Computed values

1. wurtzite ZnS, N-on-S substitution (N(S)), 1 of 18 replaced: GGA-PBEsol substitution energy 3.0 eV
2. ZnSb₂O₄ (space group No. 135), Al-on-Zn substitution (Al(Zn)), 1 of 4 replaced: MACE-MPA-0 (machine-learned potential) substitution energy -3.6 eV
3. 6R-CaSi₂ (space group No. 166), Al-on-Si substitution (Al(Si)) (site 1 of 2), 1 of 16 replaced: PET-OMAD-S (machine-learned potential) substitution energy 0.3 eV
4. Sb4Se3Te3 (space group P-1), Si substituting for Sb (site 2 of 2), 1 in 12: rev-vdW-DF2 substitution energy 0.7 eV
5. 4H-SiC, Sb-on-Si substitution (Sb(Si)) (site 2 of 2), 1 of 16 replaced: PBE+rVV10L (remark: doubtful: it includes the strain energy of another functional's geometry) substitution energy 4.8 eV
6. SnSiGe2 (space group P-4m2), C substituting for Ge, 1 in 16: r²SCAN substitution energy 1.8 eV
7. Zn₂MgTe₃ (space group No. 44), Bi-on-Zn substitution (Bi(Zn)), 1 of 10 replaced: AM05 (remark: doubtful: it includes the strain energy of another functional's geometry) substitution energy 2.0 eV
8. ordered Cd₀.₅Hg₀.₅Te (space group No. 156), In-on-Hg substitution (In(Hg)), 1 of 9 replaced: PET-MAD-S 1.6 (machine-learned potential) substitution energy -0.7 eV
9. Ti₄C₃N (space group No. 221), S-on-N substitution (S(N)), 1 of 4 replaced: r²SCAN substitution energy 2.2 eV
10. sulvanite NbCu₃S₄, Ir-on-Nb substitution (Ir(Nb)), 1 of 4 replaced: r2SCAN+SOC substitution energy 4.9 eV
11. ordered In₀.₅Al₀.₅N (space group No. 156), Sn-on-Al substitution (Sn(Al)), 1 of 9 replaced: PET-OMat-S (machine-learned potential) substitution energy 3.0 eV
12. CdCaC₂O₆ (space group No. 148), Ga-on-C substitution (Ga(C)), 1 of 8 replaced: GGA-PBEsol substitution energy 2.8 eV
13. TiHfCN (space group R3m), Zr substituting for Hf, 1 in 7: GGA-PBEsol substitution energy 0.2 eV
14. ordered Si₀.₅Sn₀.₅ (space group No. 1), Al-on-Si substitution (Al(Si)) (site 4 of 4), 1 of 16 replaced: GGA-PBE (remark: doubtful: it includes the strain energy of another functional's geometry) substitution energy -0.1 eV
15. Sc₅YN₆ (space group No. 10), C-on-N substitution (C(N)) (site 4 of 4), 1 of 12 replaced: GGA-PBEsol (remark: doubtful: it includes the strain energy of another functional's geometry) substitution energy 4.4 eV
16. zinc-blende GaN, C-on-N substitution (C(N)), 1 of 16 replaced: SevenNet-l3i5+D3(BJ) (machine-learned potential) substitution energy 2.8 eV
17. YNbO4 (space group P2/c), Mo substituting for Nb, 1 in 4: DFT-LDA (remark: doubtful: it includes the strain energy of another functional's geometry) substitution energy 2.7 eV
18. ordered Mg₀.₅Zn₀.₅Te (space group No. 160), Li-on-Zn substitution (Li(Zn)), 1 of 7 replaced: PBE+D3 (remark: doubtful: it includes the strain energy of another functional's geometry) substitution energy 0.0 eV
19. Ni2B (space group I4/mcm), N substituting for B, 1 in 8: r2SCAN+rVV10 substitution energy 2.9 eV
20. trigonal Te (space group P3221), Cl substituting for Te, 1 in 27: PBEsol+D3(BJ) (remark: doubtful: it includes the strain energy of another functional's geometry) substitution energy -0.3 eV
21. Cu2ZnSnS4 (space group I-4), In substituting for Zn, 1 in 4: MACE-MPA-0 (machine-learned potential) substitution energy 0.7 eV
22. ordered AlP₀.₅As₀.₅ (space group No. 160), Ge-on-Al substitution (Ge(Al)) (next to 1 As and 3 P), +4.5% equibiaxial strain in (0001) ∥ cubic {111}, replacing 1 in every 14: GGA-PBE (remark: doubtful: it includes the strain energy of another functional's geometry) substitution energy 1.7 eV
23. BN (space group No. 187), C-on-N substitution (C(N)) (site 1 of 2), 1 of 18 replaced: rev-vdW-DF2 substitution energy 4.4 eV
24. ordered MoS₁.₅Se₀.₅ (space group No. 2), Fe-on-Mo substitution (Fe(Mo)) (next to 4 S and 2 Se), 1 of 8 replaced: GGA-PBEsol (remark: doubtful: it includes the strain energy of another functional's geometry) substitution energy 2.7 eV